DFT results

1. hafnium disilicide (HfSi$_2$) in Cmcm, off-center N on the Si site, the 4c Si site whose nearest neighbor is Si at 2.58 Å: PBEsol (remark: not checked against measurements; only metastable, as the same atoms are lower as a pair) formation energy relative to the most stable N site in the extreme Hf-rich limit, where a native defect has zero formation energy 1.13 eV, formation energy relative to the most stable N site in the extreme Si-rich limit, where a native defect has zero formation energy 2.84 eV, formation energy relative to the most stable N site, at the midpoint of the chemical potential range 1.13 eV